According to DFT-PBEsol, B-Nb2O5 (under uniaxial strain of +1% in the [010] direction) has a directionally averaged hole effective mass (harmonic mean) of 2.792 mₑ. According to DFT-PBEsol, O6 Pb1 Sn1 Sr1 Ti1 in No. 123 (at the lattice parameters of PbSrZrSnO6) has a directionally averaged hole effective mass (harmonic mean) of 1.278 mₑ. At the DFT-PBEsol level, Li2 O7 W2 in No. 2 (+2% (001) biaxial strain, out-of-plane dimension fixed) (remark: doubtful) shows a directionally averaged hole effective mass (harmonic mean) of 5.903 mₑ. At the SCAN level, Al2 Ga3 In1 N6 in No. 156 shows a directionally averaged hole effective mass (harmonic mean) of 0.616 mₑ. At the DFT (LDA) level, ordered CdS0.5Se0.5 in No. 8 (+3% [100]/[010] shear strain) shows a directionally averaged hole effective mass (harmonic mean) of 0.195 mₑ, a strain energy Es of 1.103 meV per atom and a τ_shear of 0.454 GPa. At the GLLB-SC level, ordered Ga0.5Al0.5N in No. 156 (-1% isotropic strain within the (0001) plane) shows a directionally averaged hole effective mass (harmonic mean) of 0.676 mₑ. According to PW91, Cd2TeS in P-4m2 has a directionally averaged hole effective mass (harmonic mean) of 0.150 mₑ. According to DFT-PBE, ordered Al0.75Ga0.25P in No. 215 (-0.8% isotropic strain within the (111) plane) has a directionally averaged hole effective mass (harmonic mean) of 0.317 mₑ, a strain energy Es of 1.618 meV per atom and a mean in-plane normal stress in the tension-positive convention of -1.576 GPa. According to DFT-PBEsol, Hg1 S2 Se2 Zn3 in No. 156 has a directionally averaged hole effective mass (harmonic mean) of 0.241 mₑ, a Hill-averaged shear modulus GH of 25.33 GPa, a modulus of elasticity (Hill average) of 67.39 GPa, an elastic constant C11 of 99.48 GPa and an elastic constant C12 of 50.97 GPa. According to DFT-PBEsol, ordered Cd0.4Zn0.6S in No. 160 (+3.6% isotropic strain within the (0001) plane) has a directionally averaged hole effective mass (harmonic mean) of 0.370 mₑ, a strain energy Es of 18.85 meV per atom and a mean in-plane normal stress in the tension-positive convention of 3.945 GPa. At the DFT-PBE level, In1 Nb1 O4 in No. 115 (at 4 GPa) shows a directionally averaged hole effective mass (harmonic mean) of 1.510 mₑ. At the DFT-PBE level, Ge1 O8 Si2 Sn1 in No. 5 (under uniaxial strain of -1% in the [100] direction) (remark: doubtful) shows a directionally averaged hole effective mass (harmonic mean) of 3.533 mₑ. According to revTPSS, ordered Ge0.0625Si0.9375 in No. 38 (+1.5% (010) biaxial strain, out-of-plane dimension fixed) has a directionally averaged hole effective mass (harmonic mean) of 0.221 mₑ. According to DFT-PBE, cuprite Cu2O has a directionally averaged hole effective mass (harmonic mean) of 0.416 mₑ. Measurements on it find a hole mass of 0.58 m_e (cyclotron resonance). At the DFT-PBE level, Ba1 Cu2 I1 P1 in No. 107 (remark: doubtful: the gap is so narrow that the bands may be inverted) shows a directionally averaged hole effective mass (harmonic mean) of 0.460 mₑ. At the DFT-PBE level, 2H-SiC (+1.6% (10-10) biaxial strain, out-of-plane dimension fixed) shows a directionally averaged hole effective mass (harmonic mean) of 0.651 mₑ. As measured, unstrained SiC (6H, P63mc) has a hole mass of 1 m_e. According to WC, F6 Pt1 Zn1 in No. 148 has a directionally averaged hole effective mass (harmonic mean) of 3.334 mₑ. At the r²SCAN+D3(BJ)-ATM level, C2 Si1 Ti1 in No. 160 shows a directionally averaged hole effective mass (harmonic mean) of 1.359 mₑ. According to PBEsol+D3, ordered Mg0.5Zn0.5I2 in No. 10 has a directionally averaged hole effective mass (harmonic mean) of 0.676 mₑ. According to DFT-r2SCAN, O2 Si1 in No. 139 (remark: doubtful) has a directionally averaged hole effective mass (harmonic mean) of 1.727 mₑ. According to DFT-PBEsol, LaScInN3 in Imm2 (remark: doubtful: the gap is so narrow that the bands may be inverted) has a directionally averaged hole effective mass (harmonic mean) of 0.617 mₑ. At the DFT-PBEsol level, Li2Ca2AsSb in P4mm (remark: doubtful) shows a directionally averaged hole effective mass (harmonic mean) of 1.885 mₑ. According to DFT (LDA), 1T-HfS2 (+1.5% isotropic strain within the (0001) plane) has a directionally averaged hole effective mass (harmonic mean) of 0.621 mₑ, a strain energy Es of 4.637 meV per atom and a mean in-plane normal stress in the tension-positive convention of 2.514 GPa. According to DFT-PBEsol, BaPbZr2O6 in P4/mmm (remark: doubtful) has a directionally averaged hole effective mass (harmonic mean) of 1.504 mₑ. At the SCAN level, MgAl2S2Se2 in R-3m (-2.4% biaxial strain in the (0001) plane, other dimensions held) shows a directionally averaged hole effective mass (harmonic mean) of 0.920 mₑ. According to DFT-PBEsol, scheelite SrWO4 (under uniaxial strain of +2.4% in the [001] direction) has a directionally averaged hole effective mass (harmonic mean) of 2.404 mₑ, a strain energy Es of 1.855 meV per atom and a uniaxial stress (tension positive) of 1.915 GPa. At the DFT-PBEsol level, In1 N4 Sc2 Y1 in No. 25 (-2% isotropic strain within the (001) plane) shows a directionally averaged hole effective mass (harmonic mean) of 0.473 mₑ, a strain energy Es of 13.28 meV per atom and a mean in-plane normal stress in the tension-positive convention of -8.649 GPa. At the RPBE level, KLaHf2O6 in Amm2 shows a directionally averaged hole effective mass (harmonic mean) of 1.429 mₑ. At the DFT-PBE level, Pb2HfTiO6 in P4mm (-0.8% biaxial strain in the (001) plane) shows a directionally averaged hole effective mass (harmonic mean) of 0.549 mₑ, a strain energy Es of 0.554 meV per atom and a mean in-plane normal stress in the tension-positive convention of -0.850 GPa. According to DFT-r2SCAN, Al1 As1 (+1.6% isotropic strain within the (110) plane) has a directionally averaged hole effective mass (harmonic mean) of 0.262 mₑ, a strain energy Es of 5.773 meV per atom and a mean in-plane normal stress in the tension-positive convention of 2.529 GPa. According to DFT-PBE, As2 Cu3 K3 in No. 166 (+3% (0001) biaxial strain, out-of-plane dimension fixed) has a directionally averaged hole effective mass (harmonic mean) of 0.869 mₑ, a strain energy Es of 6.057 meV per atom and a mean in-plane normal stress in the tension-positive convention of 1.270 GPa. According to DFT (LDA), Al2 Cl8 K1 Rb1 in No. 65 has a directionally averaged hole effective mass (harmonic mean) of 3.120 mₑ.